crystal	space group	theory	remark	electron effective mass [m_0]
TlAuBr4	C2/m, monoclinic	rVV10	-	0.62
SbAsSSe2	Cm, monoclinic	r2SCAN+D3(BJ)	-	0.19
MgP2	Pna2_1, orthorhombic	WC	-	0.49
GaInSe2	P3m1, trigonal	rev-vdW-DF2	doubtful: the gap is so narrow that the bands may be inverted	0.06